a free-standing (011) slab of polar orthorhombic (Pca21) ZrO2 with 8 cation layers (polar c axis, 3 O adsorbed as peroxide per 38 Å² cell on each surface) was studied in r2SCAN+rVV10 (remark: not checked against measurements; includes the effect of the field from its faces' net charge), where its excess stress per face along the cell's 5.27 Å edge (positive if tensile) equals -2.10 N/m, its excess stress per face perpendicular to the cell's 5.27 Å edge (positive if tensile) equals -1.35 N/m and its magnitude of the shear excess stress per face along the cell's 5.27 Å edge equals 0.97 N/m.